| formula | functional | remark | intrinsic activation energy of the surface step, from the adsorbed reactant [eV] | apparent activation energy relative to the gas-phase reactant [eV] |
|---|---|---|---|---|
| dissociation of adsorbed cyclo[C(CHCHO)CHCHCHCH] into cyclo[C(CHCH)CHCHCHCH]* and O* on Rh(100) | optB88-vdW//rev-vdW-DF2 | the same calculation in rev-vdW-DF2 missed its lab check | 1.27 | -3.43 |